Simulation summary

Q: What does r2SCAN+rVV10 give for monoclinic SbBO3 (space group P2_1/c)?
A: The calculated smallest direct band-gap energy Eg,dir is 3.56 eV and the calculated electronic band gap Eg with SOC included is 3.54 eV.

Task: estimate the r2SCAN result for orthorhombic HfZr5Al2 (space group Pbam).
Answer: absolute value of eQV_zz/h at the aluminum nucleus 0.382 MHz and highest NQR transition frequency for Al 0.114 MHz

Task: estimate the r2SCAN shifted to the HSE06 gap result for monoclinic Pm5SmN6 (space group C2/m).
Answer: refractive index n (λ → ∞) 3.67, ion-clamped dielectric constant 13.5, RI at 589 nm 2.72, long-wavelength birefringence 0.001, birefringence at 589 nm 0.004 and absorption threshold for vertical transitions at α = 1 μm⁻¹ 0.80 eV

Task: estimate the r2SCAN+rVV10 result for AgBiTeSe (space group P63mc).
Answer: mh (∥ ab) 2.6 m0 and hole effective mass along [001] 0.98 m0